| Crystal | Symmetry | System | Functional | Result |
|---|---|---|---|---|
| BaCu2O4 | P4/mnc, #128 | temperature: 300 | r²SCAN+U | lattice thermal conductivity along c at 300 K by the Boltzmann equation in r2SCAN+U 27.49 W/(m K) |
| KIn3Se4 | I422 | - | DFT-HSE06 | calculated least direct gap 2.50 eV |
| Sc3Ga5 | Pnma, #62 | - | DFT-r2SCAN | width of the hyperbolic range of photon energy 0.00 eV; chroma C* 4; lightness L* 80; redness a* -1; yellowness b* 4; least plasma energy over polarisations 2.54 eV |
| K2Cu4O3 | I4/mmm, #139 | - | r²SCAN+U | net magnetic moment 0.00 μB per atom |